MgAu2AgAl2(11-20) [P-3m1] (9.0 Å slab) was studied in N12, where its work function Φ equals 4.31 eV.
The (110) surface of CoNi2Cu2Al5 [P4mm] (8.2 Å film) was studied in r²SCAN, where its work function Φ equals 4.71 eV.
Within HSE06, Rh2CoSb(100) [I4/mmm] (3.9 Å slab) is found to have a work function Φ of 4.42 eV.
Within HSEsol, Ti3AsSe3(11-20) [P63/m] (9.8 Å slab) is found to have a work function Φ of 4.43 eV.
Zr3ZnN(110) [Cmcm] (9.5 Å slab) was studied in HSEsol, where its work function Φ equals 3.23 eV.
Within LDA, a thin (111)-oriented layer of YbIn3 (≈8-Å-thick layer) is found to have a work function Φ of 3.88 eV.
Within LDA, Sc5NiAg4(110) [P4/mmm] (6.9 Å slab) is found to have a work function Φ of 3.20 eV.
Within MVS, a two-dimensional structure of HfVS2Se2 [C2/m] (2L) is found to have a work function Φ of 6.23 eV.
Within PBEsol, the (11-20) surface of TaCrAlC [P-6m2] (4.5 Å film) is found to have a work function Φ of 3.97 eV.
Within HSE06, BaPt3(10-10) [R-3m] (7.9 Å slab) (remark: doubtful) is found to have a work function Φ of 3.65 eV.
The (11-20) surface plane of dicobalt nitride (Co2N) [P-31m] (9.3 Å slab) was studied in PBEsol, where its work function Φ equals 4.49 eV.
Within PBEsol, PtNi2(001) [I41/amd] (5.5 Å slab) is found to have a work function Φ of 5.38 eV.
Zr2InAl(100) [I-4m2] (10.4 Å slab) was studied in HSE12s, where its work function Φ equals 3.81 eV.
Within r2SCAN+SOC, TaPd2(010) [Immm] (9.6 Å slab) is found to have a work function Φ of 4.51 eV.
Pd2In(010) [Pnma] (8.4 Å slab) was studied in r2SCAN+SOC, where its work function Φ equals 4.46 eV.
A thin (0001)-oriented layer of Au8AgZn6 (about 11 Å thick, orientation given in the ordered crystal's axes, with nickel in place of the outermost gold) was studied in r²SCAN (remark: doubtful: the k-mesh, or the interpolation on it, may be too coarse), where its work function Φ equals 4.60 eV.
The (100) surface of BaPtGe3 [I4mm] (9.1 Å film) was studied in r2SCAN+SOC, where its work function Φ equals 3.77 eV.
Ca3Mg4(0001) [P63/m] (8.2 Å slab) was studied in r²SCAN, where its work function Φ equals 3.32 eV.
Zn2ZrGe2(001) [Cmcm] (3.8 Å slab) was studied in r²SCAN, where its work function Φ equals 4.40 eV.
IrBiSe(100) [P21/c] (12.7 Å slab) was studied in PBEsol, where its work function Φ equals 4.37 eV.
Within HSE06+D3(BJ), a two-dimensional structure of TaTi2Sn2Se10 [C2/m] (1L) is found to have a work function Φ of 5.44 eV.
Within PBEsol, Au8ZnAl2(100) [P-1] (9.0 Å slab) (remark: doubtful: the cells may differ in a second way, such as a distortion that only some of them made, so their differences needn't come from the stated change) is found to have a work function Φ of 4.83 eV.
Within HISS, YWN2(001) [Pnma] (10.4 Å slab) (remark: doubtful) is found to have a work function Φ of 4.15 eV.
Within LDA, YIr4Ga6(001) [I-42m] (13.8 Å slab) is found to have a work function Φ of 4.60 eV.